A neutral Te antisite on the W site (Te_W) in Ti₂WMoTe₈ in P-6m2 (48-atom cell, μi = μi(pure element)) was studied in HSE (remark: doubtful: it includes the strain energy of another functional's geometry), where its formation enthalpy equals 3.01 eV.
A neutral Hf vacancy in HfZrO4 in I41md (24-atom cell, from the pure elements) was studied in optB86b-vdW (remark: doubtful: it includes the strain energy of another functional's geometry), where its formation enthalpy equals 17.26 eV.
Within r2SCAN+SOC, a neutral Sn-site vacancy (V_Sn) (site 2 of 2) in MgCd₂Sn₂Se₅ in Cm (30-atom cell, μi = μi(pure element)) (remark: doubtful: it includes the strain energy of another functional's geometry) is found to have a formation enthalpy of 0.35 eV.
A neutral Ti-site vacancy (V_Ti) (4-fold site) in Ti₆GeSi₂ in P31m (54-atom cell, μi = μi(pure element)) was studied in HSE (remark: doubtful: it includes the strain energy of another functional's geometry), where its formation enthalpy equals 2.81 eV.
Within GGA-PBEsol, a neutral Pt-site vacancy (V_Pt) in Y₄PtAu₃ in Pmm2 (32-atom cell, μi = μi(pure element)) is found to have a formation enthalpy of 2.70 eV.
A neutral Cu antisite on the Y site (Cu_Y) in Y₂Ni₂Cu₃ in C2/m (28-atom cell, μi = μi(pure element)) was studied in LDA (remark: doubtful: it includes the strain energy of another functional's geometry), where its formation enthalpy equals 2.24 eV.
Within GGA-PBEsol, a neutral Te-site vacancy (V_Te) in Fr₂ZnTe₂ in C2/c (30-atom cell, μi = μi(pure element)) is found to have a formation enthalpy of 2.76 eV.
A neutral Ga antisite on the Sc site (Ga_Sc) in ScGaAlN₃ in Cmc2₁ (24-atom cell, μi = μi(pure element)) was studied in GGA-PBEsol, where its formation enthalpy equals 2.56 eV.